{"compound": "monoclinic ordered Ta0.5Nb0.5Se2", "space_group": "C2/m, no. 12", "method": "r2SCAN+rVV10", "exfoliation energy [meV Å⁻²]": 24.8, "exfoliation energy E_exf [meV atom⁻¹]": 87, "monolayer DOS at EF [per eV per atom]": 0.64, "single-layer work function Φ [eV]": 4.93, "layer height h from lowest to highest nucleus [Å]": 3.28}
{"compound": "Ca2CuAl", "space_group": "R3m", "method": "r2SCAN+rVV10", "exfoliation energy [meV Å⁻²]": 42.7, "exfoliation energy E_exf [meV atom⁻¹]": 170, "monolayer DOS at EF [per eV per atom]": 0.55, "single-layer work function Φ [eV]": 2.76, "layer height h from lowest to highest nucleus [Å]": 3.64}
{"compound": "monoclinic PuCCl", "space_group": "C2/m, no. 12", "method": "r2SCAN+rVV10", "exfoliation energy [meV Å⁻²]": 15.4, "exfoliation energy E_exf [meV atom⁻¹]": 33, "single-layer work function Φ [eV]": 5.05, "layer height h from lowest to highest nucleus [Å]": 6.60, "single-layer strain on separation from the parent crystal [%]": 0.0}
{"compound": "PuS2Br2", "space_group": "C2/m", "method": "r2SCAN+rVV10", "exfoliation energy [meV Å⁻²]": 12.3, "exfoliation energy E_exf [meV atom⁻¹]": 56, "exfoliation energy E_exf referenced to a more stable stacking sequence [meV Å⁻²]": 12.7}
{"compound": "tetragonal PbAtF", "space_group": "P4/nmm, no. 129", "method": "r2SCAN+rVV10", "exfoliation energy [meV Å⁻²]": 16.7, "exfoliation energy E_exf [meV atom⁻¹]": 50, "single-layer ionization energy (IE) [eV]": 6.19}
{"compound": "monoclinic As2O3", "space_group": "C2, no. 5", "method": "r2SCAN+rVV10", "exfoliation energy [meV Å⁻²]": 14.2, "exfoliation energy E_exf [meV atom⁻¹]": 53, "single-layer ionization energy (IE) [eV]": 6.28, "E_vac − E_CBM (monolayer) [eV]": 1.79}
{"compound": "monoclinic Ga2Te3", "space_group": "C2/m, no. 12", "method": "r2SCAN+rVV10", "exfoliation energy [meV Å⁻²]": 15.0, "exfoliation energy E_exf [meV atom⁻¹]": 66, "single-layer ionization energy (IE) [eV]": 4.79}
{"compound": "triclinic YAsSe4", "space_group": "P-1, no. 2", "method": "r2SCAN+rVV10", "exfoliation energy [meV Å⁻²]": 16.2, "exfoliation energy E_exf [meV atom⁻¹]": 64, "single-layer ionization energy (IE) [eV]": 6.32, "E_vac − E_CBM (monolayer) [eV]": 5.09, "layer height h from lowest to highest nucleus [Å]": 5.62}
{"compound": "Sn2Sb2Se5", "space_group": "P-3m1", "method": "r2SCAN+rVV10", "exfoliation energy [meV Å⁻²]": 19.4, "exfoliation energy E_exf [meV atom⁻¹]": 32, "single-layer ionization energy (IE) [eV]": 5.21}
{"compound": "tetragonal OsO2Br2", "space_group": "I4/mmm, no. 139", "method": "r2SCAN+rVV10", "exfoliation energy [meV Å⁻²]": 19.3, "exfoliation energy E_exf [meV atom⁻¹]": 53, "monolayer DOS at EF [per eV per atom]": 0.75, "single-layer work function Φ [eV]": 6.48, "layer height h from lowest to highest nucleus [Å]": 4.98}
{"compound": "tetragonal AcSbOSe2", "space_group": "P4/nmm, no. 129", "method": "r2SCAN+rVV10", "exfoliation energy [meV Å⁻²]": 30.8, "exfoliation energy E_exf [meV atom⁻¹]": 53, "single-layer ionization energy (IE) [eV]": 5.16, "E_vac − E_CBM (monolayer) [eV]": 4.93}
{"compound": "rhombohedral Sn2NaAs2", "space_group": "R-3m, no. 166", "method": "r2SCAN+rVV10", "exfoliation energy [meV Å⁻²]": 80.3, "exfoliation energy E_exf [meV atom⁻¹]": 224, "monolayer DOS at EF [per eV per atom]": 0.83, "single-layer work function Φ [eV]": 4.90, "layer height h from lowest to highest nucleus [Å]": 6.53}